Computed values

crystal & symmetry & system & method & remark & net spin on all the C atoms [electrons] & net spin on all the Fe atoms [electrons] & net spin on all the Si atoms [electrons] \\
\hline
3C-SiC & F$\bar{4}$3m, cubic & Fe$_\text{Si}$, 3C polytype, q = +1, S = 1/2, ≈D$_{2d}$ & DD-PBE0 on HSE06 geometries & the ground state is unsure; may be spin-contaminated & -0.40 & 1.34 & 0.06 \\